Simulation summary

compound, space group, system, theory, remark, result
orthorhombic Pt2LaSi2, Cmme, "In(Si) (5-fold site), 1 in 12", PET-OMat-S (machine-learned potential), -, substitution energy 0.71 eV
cubic AlTb3(111) surface, Pm-3m, 5.5 Å film, PBE, -, density of states within about 0.2 eV of the Fermi level 4.350 states/eV per atom; spin polarisation near the Fermi level -68.20 %; largest spin moment on one atom 5.760 μB
orthorhombic Mo3WS8, Pmm2, "Bi(Mo) (site 2 of 3), 1 in 6", HSE06, doubtful, net spin moment of the cell 1 μB
triclinic CdZn2SSe2, P1, -, r²SCAN, -, density 5.100 g/cm³; mean distance to the nearest neighbour 2.421 Å; lattice constant a 6.994 Å; lattice constant b 7.018 Å; lattice constant c 7.742 Å; mean distance from Cd to its 4 nearest neighbours 2.605 Å